[DFT-PBEsol] a-SiO₂ terminated by OH at an areal density of 4.1 nm⁻², band of the symmetric C-H stretch of CH3 bonded to N (4 modes per cell) at the reacting site before the step O-H* + O-Hf(C5H5)(NMe2)2* → (O)2Hf(C5H5)(NMe2)* + HNMe2 (earlier: HfCp(NMe2)3 binds at O-H and loses NMe2 as HNMe2), 1.5 nm² cell (remark: not checked against measurements; one small patch, and a learned potential made the glass): out-of-plane IR intensity per cell = 18 km/mol
[DFT-PBEsol] (2×1)-reconstructed Si(100) surface with each dimer atom capped by a single H, band of the bend of SiH bonded to three Si (4 modes per cell) at the reacting site before the step Si-H* + HfBr4 → Si-HfBr3* + HBr, 1.2 nm² cell (remark: not checked against measurements): out-of-plane IR intensity per cell = 0.3 km/mol